DFT results

Within DFT-r2SCAN, Ti3La4O12 (space group P-1, triclinic) is found to have a m_e* at 10° from b of 5.5 m₀ and an electron effective mass at 15° from the a axis of 14 m₀.
Within DFT-r2SCAN, Y4Rh7Ge6 (space group Im-3m) is found to have an electric field gradient V_zz at Y of 12.3 ×10²¹ V/m², an electric field gradient asymmetry η at the yttrium nucleus of 0.00, an electric field gradient V_zz at Ge of 3.92 ×10²¹ V/m², an electric field gradient asymmetry η at the germanium nucleus of 0.00, a magnitude of C_Q(Ge) of 18.6 MHz and a highest Ge NQR frequency of 3.10 MHz.
Within r2SCAN shifted to the HSE06 gap, RbLiNbF6 (space group P-31c) is found to have a computed optical absorption onset relative to E_g of 4.80 eV, a direct absorption onset at α = 10 μm⁻¹ of 8.34 eV, a direct-transition absorption coefficient α(589 nm) of 0.00 per μm and a limiting efficiency of a 0.5-micrometre-thick solar cell based on the direct absorption spectrum of 0.5 %.
Within DFT-r2SCAN, InPtRh2 (space group P4/mmm, tetragonal) is found to have a mean atomic volume of 15.4 Å³/atom.
MoV3Se8 (space group Pm, monoclinic) was studied in r2SCAN+rVV10, where its electric field gradient V_zz at Mo equals -8.88 ×10²¹ V/m², its electric field gradient asymmetry η at the molybdenum nucleus equals 0.55, its magnitude of C_Q(Mo) equals 4.72 MHz and its highest Mo NQR frequency equals 1.35 MHz.
AlCaKF6 (space group Imma, orthorhombic) was studied in DFT-r2SCAN, where its minimum aluminum–fluorine bond distance d_min equals 1.78 angstrom, its minimum calcium–fluorine bond distance d_min equals 2.20 angstrom and its minimum potassium–fluorine bond distance d_min equals 2.75 angstrom.
C9H24Al2N2 (space group P2/c, monoclinic) was studied in r2SCAN+rVV10, where its electric field gradient V_zz at N equals -7.77 ×10²¹ V/m², its electric field gradient asymmetry η at the nitrogen nucleus equals 0.10, its magnitude of C_Q(N) equals 3.84 MHz, its highest N NQR frequency equals 2.98 MHz, its electric field gradient V_zz at Al equals 6.25 ×10²¹ V/m² and its electric field gradient asymmetry η at the aluminum nucleus equals 0.26.
Pd4ZrHf2Sb4 (space group Pm, monoclinic) was studied in DFT-r2SCAN, where its ⟨q_Bader⟩(Hf) equals 1.61 e, its ⟨q_Bader⟩(Zr) equals 1.54 e, its ⟨q_Bader⟩(Pd) equals -0.67 e and its ⟨q_Bader⟩(Sb) equals -0.52 e.
Within DFT-r2SCAN, Co4Hf3Ge2Si2 (space group Immm, orthorhombic) is found to have an elastic constant C11 of 289 GPa, an elastic constant C12 of 135 GPa, an elastic constant C13 of 89.5 GPa, an elastic constant C22 of 324 GPa, an elastic constant C23 of 99.8 GPa and an elastic constant C33 of 362 GPa.
Zn5IrRh2 (space group I4/mmm, tetragonal) was studied in DFT-r2SCAN, where its elastic constant C11 equals 236 GPa, its elastic constant C12 equals 159 GPa, its elastic constant C13 equals 162 GPa, its elastic constant C33 equals 228 GPa, its elastic constant C44 equals 115 GPa and its elastic constant C66 equals 116 GPa.
Within DFT-r2SCAN, Nd2(C2O4)(HPO3)2·4H2O (space group P-1, triclinic) is found to have a ⟨q_Bader⟩(Nd) of 2.36 e, a ⟨q_Bader⟩(H) of 0.39 e, a ⟨q_Bader⟩(C) of 1.76 e, a ⟨q_Bader⟩(P) of 3.67 e and a ⟨q_Bader⟩(O) of -1.39 e.
Cs2NaN3H6 (space group P42/m, tetragonal) was studied in r2SCAN shifted to the HSE06 gap, where its refractive index at 589 nm (E ⊥ c) equals 1.63 and its index of refraction along c at a wavelength of 589 nm equals 1.62.
C6H4CsNO3 (space group P21/c, monoclinic) was studied in r2SCAN+rVV10, where its number of electrons in occupied 5p states per Cs atom equals 6.0, its occupied Cs 5p band center relative to the valence band maximum equals -6.46 eV, its number of electrons in occupied 2p states per C atom equals 2.5, its occupied C 2p band center relative to the valence band maximum equals -5.35 eV, its number of electrons in occupied 2p states per O atom equals 4.8 and its occupied O 2p band center relative to the valence band maximum equals -2.74 eV.
Within DFT-r2SCAN, Pd8AgGa2 (space group C2/m) is found to have an average interband contribution to Im(ε) in the 800–2500 nm range of 40.
Ag3SbSe3 (space group P21/c, monoclinic) was studied in DFT-r2SCAN, where its electric field gradient V_zz at Sb equals -21.6 ×10²¹ V/m², its electric field gradient asymmetry η at the antimony nucleus equals 0.26, its magnitude of C_Q(Sb) equals 284 MHz and its highest Sb NQR frequency equals 84.1 MHz.
Within r2SCAN+U, RaGdMn2O5 (space group P4/mmm) is found to have a minimum manganese–oxygen bond distance d_min of 2.02 angstrom, a minimum gadolinium–oxygen bond distance d_min of 2.45 angstrom and a minimum radium–oxygen bond distance d_min of 2.81 angstrom.